Task: estimate the PBEsol result for trigonal BaV₂PdO₈ (barium vanadium palladium oxide) [P3̄, trigonal] (-2% (112̄0) biaxial strain) (remark: without LO-TO splitting).
Answer: highest-frequency Γ mode without LO–TO splitting 936 cm⁻¹

Q: What does SevenNet-l3i5 (machine-learned potential) give for BaNi2Si [Pmmn] (remark: without LO-TO splitting)?
A: The highest-frequency Γ mode without LO–TO splitting is 381 cm⁻¹.

Q: What does PET-OMat-S (machine-learned potential) give for triclinic ordered AgCdInTe₀.₅Se₂.₅ [P1, triclinic] (remark: without LO-TO splitting)?
A: The highest-frequency Γ mode without LO–TO splitting is 205 cm⁻¹.

Task: estimate the PBEsol result for tetragonal Zr₂Pt₂AlSb (zirconium platinum aluminum antimonide) [I4̄2d, tetragonal] (remark: without LO-TO splitting).
Answer: highest-frequency Γ mode without LO–TO splitting 304 cm⁻¹

Task: estimate the PBEsol result for BaAgGa3 [I4mm] (+2.4% biaxial strain in the (001) plane) (remark: without LO-TO splitting).
Answer: highest-frequency Γ mode without LO–TO splitting 168 cm⁻¹

Task: estimate the r2SCAN result for InNb₂C MAX phase (remark: without LO-TO splitting).
Answer: highest-frequency Γ mode without LO–TO splitting 625 cm⁻¹

Q: What does r2SCAN give for monoclinic In-Ag-Sn compound InAg₄Sn [C2/m, monoclinic] (keeping the AuAg₄Sn lattice) (remark: without LO-TO splitting)?
A: The highest-frequency Γ mode without LO–TO splitting is 188 cm⁻¹.

Q: What does MACE-MPA-0 (machine-learned potential) give for trigonal Al₄In₂N₃As₃ [P3m1, trigonal] (remark: without LO-TO splitting)?
A: The highest-frequency Γ mode without LO–TO splitting is 716 cm⁻¹.

Task: estimate the LDA result for cubic Co-W compound CoW [Pm3̄m, cubic] (remark: not the ground state; doubtful: the cells may be in different spin or electronic states, so their differences needn't come from the stated change; without LO-TO splitting).
Answer: highest-frequency Γ mode without LO–TO splitting 30 cm⁻¹

Task: estimate the PBEsol result for monoclinic CuSn₂GaO₄ (copper tin gallium oxide) [C2/m, monoclinic] (remark: without LO-TO splitting).
Answer: highest-frequency Γ mode without LO–TO splitting 640 cm⁻¹

Q: What does rVV10 give for WHf3Se8 [P-6m2] (on the lattice of WHf3S8) (remark: without LO-TO splitting)?
A: The highest-frequency Γ mode without LO–TO splitting is 268 cm⁻¹.

Task: estimate the r2SCAN result for cubic PbTiF₆ (lead titanium fluoride) [Fm3̄m, cubic] (keeping the CaTiF₆ lattice) (remark: without LO-TO splitting).
Answer: highest-frequency Γ mode without LO–TO splitting 738 cm⁻¹